First-principles data

W(C2H4)2(CO)4(s), molecular crystal, space group Aea2, 2 formula units per primitive cell by PBE0-D4//rev-vdW-DF2 (remark: the same calculation in rev-vdW-DF2 missed its lab check on differences between like compounds) => static sublimation energy without vibrational contributions 74.6 kJ mol⁻¹, molar enthalpy of sublimation at T = 298 K 69.0 kJ mol⁻¹, D4 dispersion contribution to the static sublimation energy 80.3 kJ mol⁻¹
hexagonal Ru [P6_3/mmc], Mg_Ru at the (0001) I2 stacking fault by r²SCAN => Q_Bader(Mg), site nearest the fault plane 1.59 e, shortest interatomic distance from Mg at the site adjacent to the fault plane (closest site) 2.73 angstrom, Bader charge of Mg far from the fault 1.60 e, distance between Mg and its closest neighboring atom, far from the fault 2.69 angstrom, relaxation volume at a bulk-like site far from the fault plane 2.4 Å^3
vapor-phase ligand metathesis of NbF5 with Al(CH3)2Cl giving NbClF4 and Al(CH3)2F by collision-limit rate theory on CCSD(T)//ωB97X-D3(BJ) (remark: not checked against measurements; no saddle was found, and the real rate may be far lower; the pair may be trapped as a complex) => log10 rate constant (upper bound, cm3 molecule-1 s-1, 100 °C, high-P limit) -9.7, log10 rate constant (upper bound, cm3 molecule-1 s-1, 200 °C, high-P limit) -9.7, log10 rate constant (upper bound, cm3 molecule-1 s-1, 300 °C, high-P limit) -9.6, log10 rate constant (upper bound, cm3 molecule-1 s-1, 400 °C, high-P limit) -9.6
a-Al2O3 with an OH site density of 7.2 sites/nm², reaction C11H19O2* + H* → Hthd at a full inhibitor layer of 2,2,6,6-tetramethyl-3,5-heptanedione (enol) (bound by Hthd + OH* → C11H19O2* + H2O; 1.8 per nm²), 1.11 nm² cell by transition-state theory on ωB97M-V//r²SCAN+rVV10 (remark: r2SCAN+rVV10 missed its lab check on layers' densities and losses; crowded by its periodic images; one patch of a glass that a learned potential made; the slab has a lower form) => forward activation energy from the Arrhenius equation at 250 °C 1.45 eV, decadic logarithm of the rate constant for the forward step in s⁻¹ at 250 °C -0.9, base-10 logarithm of the reverse rate coefficient in s⁻¹ at 250 °C 12.1
a-SiO2 with an OH site density of 4.1 sites/nm², reaction O-H* + Al(iBu)3 → O-Al(iBu)2* + isobutane (Al(iBu)3 = triisobutylaluminium), 1.45 nm² cell, gas at 10 Pa by transition-state theory on HSE06-D3(BJ)//r²SCAN+rVV10 (remark: r2SCAN+rVV10 missed its lab check on sticking probabilities; one patch of a glass that a learned potential made; the adsorbed and transition states count from slightly different forms of the surface; the reference surface relaxed to a lower form; the slab has a lower form) => activation energy for reaction out of the adsorbed state from the Arrhenius equation at 250 °C 0.34 eV, log10 of the rate constant from the adsorbed state in s⁻¹ at 250 °C 8.4
an isolated pair of neutral Xe and Lu atoms, lowest electronic state found, relative to the separate atoms by scalar-relativistic r²SCAN (remark: not checked against measurements) => E_int at R = 2.6 Å 1.199 eV, E_int at R = 2.8 Å 0.631 eV, E_int at R = 3 Å 0.335 eV, E_int at R = 3.25 Å 0.150 eV, E_int at R = 3.5 Å 0.061 eV, E_int at R = 3.75 Å 0.017 eV
the reaction AlH3Cl* → AlH2Cl* + H* on Al-terminated γ-TiAl(110) by RPBE//rev-vdW-DF2 (remark: a bond is so stretched that an adsorbate may be little more than its pieces) => reaction barrier measured from the adsorbed reactant 0.20 eV
amorphous Si3N4 with 4.3 NH2 and 4.3 NH per 100 Å² of surface, reaction N-H* + HfCpCl3 → N-HfCl3* + CpH (HfCpCl3 = trichloro(cyclopentadienyl)hafnium), 1.16 nm² cell by HSE06-D3(BJ)//r²SCAN+rVV10 (remark: not checked against measurements; its edge-sharing tetrahedra may be unusually reactive; one patch of a glass that a learned potential made; the slab has a lower form) => reaction energy before product desorption, relative to the separated reactants -1.09 eV, reaction energy between isolated reactants and isolated products -0.54 eV, energy cost of desorbing the volatile by-product 0.55 eV
4H-SiC [P63mc], vacancy of C next to a vacancy of Si, 4H polytype, charge +1, spin 3/2, on the hexagonal site of C and the hexagonal site of Si, about C3v symmetry by HSE (remark: such values missed their lab check; a state with opposed spins is lower; not HSE06's ground state; not corrected for spin contamination) => ZFS parameter D (spin-spin only) 1461 MHz, magnitude of the zero-field splitting parameter E (spin-spin contribution only) 0.00 MHz
a free-standing (111) film of 5 cation layers cut from polar orthorhombic (Pca21) ZrO2, polar axis c, with 2 × (O replaced by NH) on each face per 46 Å² cell by r²SCAN+rVV10 (remark: not checked against measurements; sensitive to the arrangement of H; the k-mesh can miss a band edge) => EA (bulk band edge, positive polar face) 1.09 eV, electron affinity E_vac − E_C (bulk E_C, surface with negative bound polarization charge) 2.49 eV
hexagonal Ti5Si3 [P6_3/mcm], one O atom captured by the Si monovacancy, O next to 3 Ti, including the vacancy's formation, O taken from H2O with release of H2, removed Si referred to the pure element by r²SCAN+rVV10 on rescaled r²SCAN geometries (remark: not checked against measurements; a site further from the vacancy may bind it more) => dissolution energy neglecting zero-point vibrations 1.59 eV, energy of dissolution (r2SCAN ZPVE included) 1.35 eV
a-In–Ga–Zn–O with cation ratio In:Ga:Zn = 1:3:2, In atom (bonded to 6 O; 3.88 Å from the defect) at an O vacancy holding one H (charge +1; as H on metal; the missing O was bonded to 1 Ga and 3 Zn; nearest metals Ga at 1.7 Å, Zn at 2.1 Å, Zn at 2.1 Å, Zn at 2.3 Å and Ga at 3.0 Å) by LAK on r²SCAN geometries (remark: such values missed their lab check, which had only other elements; a learned potential made the glass) => ¹¹⁵In NQCC (C_Q) 279 MHz
the transition state of the gas-phase addition MoOF4 + SiH2Cl2 → Mo(SiH2ClO)ClF4, singlet path by ωB97X-D3(BJ) => imaginary frequency magnitude 178 cm⁻¹, net Hirshfeld charge on the first reactant moiety -0.01 e
the gas-phase reaction AlH3 + H2S → AlH2(SH) + H2 by PBE0-D3(BJ) (remark: not checked against measurements) => reaction enthalpy ΔH_r at T = 298 K -106.1 kJ mol⁻¹, ΔS of reaction at T = 298 K and p = 1 bar -15 J/(mol K)
one Ca atom on free-standing monolayer h-BN with a single B vacancy by r²SCAN+rVV10 (remark: not checked against measurements; leaving the opening costs more) => through-plane migration barrier across the sheet from the landing site 3.35 eV
gas-phase reaction Ag(dmap) + H2O → Ag(OH) + Hdmap, dmap: 1-dimethylamino-2-propoxo by r²SCAN-D4//PBE0-D3(BJ) (remark: not checked against measurements; the saddle lies below the separated products; the reactants first form a complex; the barrier from the reactants' complex may be much higher) => single-step enthalpy barrier at 298 K from separated reactants -70.2 kJ mol⁻¹